| compound | symmetry | system | experiment | functional | remark | static k value |
|---|---|---|---|---|---|---|
| magnesium indium telluride | I-42m | - | - | DFT-r2SCAN | doubtful | 10 |
| NaRhS2 | P-3m1 | +1% [11-20] uniaxial strain | - | DFT-r2SCAN | - | 12 |
| Ba2CaC3N6 | C2/m | - | - | DFT-PBEsol | - | 9 |
| bismuth vanadium tetraoxide | C2 | - | BiVO4 (monoclinic scheelite): static permittivity 68 (ceramic, at microwave frequency) | r2SCAN+D3(BJ)-ATM | - | 18 |
| Ga4AlP4As | Imm2 | (010) biaxial strain, ε = +1.6% | - | DFT-r2SCAN | - | 12 |
| Cd6Se2TeS3 | P1 | - | - | DFT-PBEsol | doubtful | 11 |
| Ag3NbS2TeSe | Cm | -2% biaxial strain in the (001) plane | - | DFT-r2SCAN | - | 6 |
| Mg2Cd3O5 | Imm2 | - | - | DFT-r2SCAN | doubtful | 8 |